MoReS3Se (Pm), Cl substituting for S (site 3 of 6), 8.33% Cl by PBE+D3(BJ) (remark: doubtful: the cells may differ in a second way, such as a distortion that only some of them made, so their differences needn't come from the stated change) => a-axis length 5.466 Å, b lattice parameter 3.148 Å, cell length c 12.58 Å, relative variation of the volume per atom 2.347 %